Q: What does r2SCAN+D4 give for Cs₂Br₂ClF₃ (P3m1, trigonal) (remark: doubtful: it includes the strain energy of another functional's geometry)?
A: The excess enthalpy over a mechanical mixture of P63/mmc CsBrF₂ and P63/mmc CsBrCl₂ is 5.790 meV per atom.